With HSEsol, we obtain for Cs2SeTe2 [Cmc2_1] a calculated band gap of 1.22 eV. With B3PW91, we obtain for Cu2SnSiF12 [P-1] (remark: doubtful: the cells may differ in a second way, such as a distortion that only some of them made, so their differences needn't come from the stated change) a calculated band gap of 3.79 eV. With HSE06, we obtain for ordered Mg0.5Zn0.5O(100) surface [Pmma] (t_film = 6.4 Å) a calculated band gap of 3.81 eV. Experiment gives Mg0.5Zn0.5O (alloy) a band gap of 4.5 eV (film, metastable solid solution). With r²SCAN+SOC, we obtain for CaRhBi(100) surface [Pnma] (t_film = 7.3 Å) a calculated band gap of 0.00 eV.